In3Ga2AlP6 (Pm) (applied [010]–[100] shear of +6.75%) was studied in HSE06@PBE, where its calculated smallest direct gap equals 1.647 eV.
Within GW (G0W0@r2SCAN), GaBN2 (P3m1) (+1% biaxial strain in the (0001) plane) is found to have a calculated smallest direct gap of 4.996 eV.